Mg$_4$Au$_4$Al$_3$Ga (P$\bar{4}$3m)
functional: r2SCAN
density of states within about 0.4 eV of the Fermi level: 0.371 states/eV per atom
highest zone-centre vibration of the computed cell: 286.3 cm⁻¹
energy of mixing from MgAuGa and MgAuAl in the F-43m structure: -1.368 meV/atom

RbAgSi2 (P4/mmm)
functional: SevenNet-0 (machine-learned potential)
remark: doubtful: it relaxed to a cell whose proportions differ from the given one's by over 8%
formation energy: 0.60 eV per atom

Au$_2$Cu$_3$ (I4/mmm)
functional: HSE06
remark: without LO-TO splitting
highest zone-center phonon: 195 cm⁻¹

Cu$_2$ZnSnSeTe$_3$ (Cm), +1% biaxial strain in the (001) plane
functional: PBEsol
lowest optical phonon at the zone centre (negative if imaginary): 50.26 cm⁻¹

ThSF$_2$ (Pmmn)
functional: HSE06
remark: without LO-TO splitting
highest zone-center phonon: 419 cm⁻¹

Sc$_3$CuRh$_2$Ga$_3$ (P$\bar{6}$2m)
functional: PET-OMAD-S (machine-learned potential)
remark: without LO-TO splitting
highest zone-center phonon: 244 cm⁻¹

scheelite-type ScVO4 (I41/a)
functional: PBEsol
lowest optical phonon at the zone centre (negative if imaginary): 173.8 cm⁻¹
mean electronic relative permittivity: 6.139
long-wavelength refractive index (mean over directions): 2.478
birefringence (extraordinary less ordinary index): -0.174

La$_4$Se$_3$SCl$_4$ (Pm), +2.4% biaxial strain in the (001) plane, other dimensions held
functional: PBEsol
remark: doubtful
mean electronic relative permittivity: 6.928
long-wavelength refractive index (mean over directions): 2.632

Rh2Cu3 (I4/mmm), at 4 GPa
functional: TASK
remark: doubtful
magnetic moment: 0.33 μB per atom

ZrSn$_3$Se$_8$ (R$\bar{3}$m)
functional: HISS
calculated band gap: 0.76 eV

In$_3$Li (Pm$\bar{3}$m)
functional: PET-OMAD-S (machine-learned potential)
formation energy: -0.17 eV per atom

ZrTiPd (P4/nmm)
functional: r2SCAN
lattice constant a: 3.195 Å
lattice constant c: 10.57 Å
density: 7.557 g/cm³
mean distance to the nearest neighbour: 2.786 Å
shortest distance from Zr to its first shell of neighbours: 2.923 Å
longest distance from Zr to its first shell of neighbours: 3.364 Å